DFT results

## Co4NiSi10 (C2/m), neutral Si vacancy (site 3 of 5), 45-atom cell
PBE results
mean outward shift of the defect site's first shell of neighbours: -0.114 Å
largest shift of a host atom: 0.138 Å

## W₃Mo₅N₈ (Cm, no. 8), neutral missing N atom (VN) (site 5 of 6), 32-atom cell
r2SCAN results
mean outward shift of the defect site's first shell of neighbours: 0.019 Å
largest shift of a host atom: 0.156 Å

## Si₃CGe₂ (Cm, no. 8), neutral missing C atom (VC), 30-atom cell
PBE results
mean outward shift of the defect site's first shell of neighbours: -0.103 Å
largest shift of a host atom: 0.559 Å

## Na2Ti3Cl8 (R3m), neutral Na vacancy (site 1 of 2), 26-atom cell
r2SCAN results
mean outward shift of the defect site's first shell of neighbours: 0.025 Å
largest shift of a host atom: 0.050 Å

## TiTaSi4 (F222), neutral Ti-on-Ta antisite, 36-atom cell
PBEsol results
mean outward shift of the defect site's first shell of neighbours: -0.026 Å
largest shift of a host atom: 0.049 Å

## zinc-blende InAs (F-43m), neutral As vacancy, 32-atom cell
PBE results
mean outward shift of the defect site's first shell of neighbours: -0.233 Å
largest shift of a host atom: 0.233 Å

## MoSTe (P3m1, no. 156), neutral missing Mo atom (VMo) (site 2 of 4), 36-atom cell
PBE+D3(BJ) results
mean outward shift of the defect site's first shell of neighbours: 0.171 Å
largest shift of a host atom: 0.279 Å

## rock-salt SnTe (Fm-3m), neutral Sn vacancy, 32-atom cell
PBEsol results
mean outward shift of the defect site's first shell of neighbours: 0.012 Å
largest shift of a host atom: 0.045 Å

## SnGeO₄ (Pnc2, no. 30), neutral missing Ge atom (VGe), 24-atom cell
PBEsol results
mean outward shift of the defect site's first shell of neighbours: 0.096 Å
largest shift of a host atom: 0.309 Å

## Mg₂SSe (R3̄m, no. 166), neutral Se on the S site (SeS), 28-atom cell
PBE results
mean outward shift of the defect site's first shell of neighbours: 0.065 Å
largest shift of a host atom: 0.066 Å

## W₂Mo₂Se₇Te (Pm, no. 6), neutral missing Se atom (VSe) (site 6 of 7), 24-atom cell
rev-vdW-DF2 results
mean outward shift of the defect site's first shell of neighbours: -0.058 Å
largest shift of a host atom: 0.138 Å

## CdSnGe₂Te₂ (R3m, no. 160), neutral Sn on the Te site (SnTe) (next to 3 Cd), 24-atom cell
PBE+D3(BJ) results
mean outward shift of the defect site's first shell of neighbours: 0.446 Å
largest shift of a host atom: 1.974 Å